[PBE] CdZnW2O8 [P2] (remark: doubtful): directional harmonic mean hole mass ⟨1/m_h*⟩⁻¹ = 1.213 m_0
[rSCAN] trigonal ordered AlAs₀.₅P₀.₅ [P3m1, trigonal]: directional harmonic mean hole mass ⟨1/m_h*⟩⁻¹ = 0.381 m_0
[r2SCAN+D3(BJ)] WMo3S6Se2 [Pm], +0.5% uniaxial strain along [010]: directional harmonic mean hole mass ⟨1/m_h*⟩⁻¹ = 0.748 m_0, strain energy = 0.265 meV atom⁻¹, uniaxial stress (tension positive) = 1.034 GPa
[PBE] trigonal Cu₄Ga₃InO₈ [P3̄m1, trigonal] (remark: doubtful): directional harmonic mean hole mass ⟨1/m_h*⟩⁻¹ = 3.362 m_0
[r²SCAN] Cu3VSe2S2 [Cmm2], +2.4% biaxial strain in the (010) plane, other dimensions held: directional harmonic mean hole mass ⟨1/m_h*⟩⁻¹ = 0.679 m_0, strain energy = 6.661 meV atom⁻¹, ⟨σ_∥⟩ (tension positive) = 2.228 GPa
[TPSS] trigonal PbSSeZn [P3m1, trigonal] (remark: doubtful): directional harmonic mean hole mass ⟨1/m_h*⟩⁻¹ = 0.600 m_0
[r²SCAN] SnGeSi2O8 [P1], +1.5% uniaxial strain along [001] (remark: doubtful): directional harmonic mean hole mass ⟨1/m_h*⟩⁻¹ = 5.991 m_0
[rSCAN] cubic perovskite BaO₃Ti, -2.4% (001) biaxial strain (remark: doubtful): directional harmonic mean hole mass ⟨1/m_h*⟩⁻¹ = 1.162 m_0
[PBEsol] orthorhombic ordered Hf₀.₅Ti₀.₅O₂ [Pmmm, orthorhombic]: directional harmonic mean hole mass ⟨1/m_h*⟩⁻¹ = 2.192 m_0
[LDA] 2H-SSeW: directional harmonic mean hole mass ⟨1/m_h*⟩⁻¹ = 0.715 m_0
[AM05] rhombohedral GaO₃Sc [R3c, rhombohedral]: directional harmonic mean hole mass ⟨1/m_h*⟩⁻¹ = 1.886 m_0
[AM05] monoclinic GeMg₂O₆Sn [Cc, monoclinic], +0.5% (100) biaxial strain: directional harmonic mean hole mass ⟨1/m_h*⟩⁻¹ = 4.913 m_0
[r²SCAN] rhombohedral O₆PbSnY₂ [R32, rhombohedral]: directional harmonic mean hole mass ⟨1/m_h*⟩⁻¹ = 2.799 m_0
[GLLB-SC] monoclinic GeO₂Pb [Cm, monoclinic], at 2 gigapascals (remark: doubtful): directional harmonic mean hole mass ⟨1/m_h*⟩⁻¹ = 2.450 m_0
[r²SCAN] monoclinic HfS₄Sn [P2₁/m, monoclinic]: directional harmonic mean hole mass ⟨1/m_h*⟩⁻¹ = 1.030 m_0
[PBE] monoclinic B₃Cd₄O₁₀Sb [Cm, monoclinic], -3% equibiaxial strain in (010), other strain components zero (remark: doubtful): directional harmonic mean hole mass ⟨1/m_h*⟩⁻¹ = 2.551 m_0, strain energy = 16.07 meV atom⁻¹